DFT results

When the (001) surface of La3CBi (Pnma) (ending in La over Bi) is calculated with r2SCAN+rVV10, the surface energy is 0.91 J/m².
When the (01-12) surface of Y2Co17 (R-3m) (ending in half a plane of Co over YCo) is calculated with DFT-r2SCAN, the surface energy is 2.24 J/m².
When the (101) surface of In5AgTe8 (P-42m, #111) (terminated by 2 Te, with 2 In beneath) is calculated with r2SCAN+rVV10, the surface energy is 0.50 J/m².
We ran DFT-r2SCAN on the (0001) surface of Nb4NiS8 (P63/mmc, #194) (terminated by half a plane of Ni, with 4 S beneath) and found that its surface energy is 0.46 J/m².